O vacancy with added NH near the interface of SiO2 on the polar faces of 4H-SiC (model 3), 0.8 Å into the amorphous SiO2 from interface 1, the Si face, (0001), of 4H-SiC against SiO2 by HSE06 (remark: one site in one model; the carrier is trapped on other atoms nearby; the passivant doesn't stay bonded at the defect; its rebonding leaves an atom further out short of a bond; not checked against measurements) => E_b (positive if bound) relative to an isolated NH radical at fixed charge -1 4.93 eV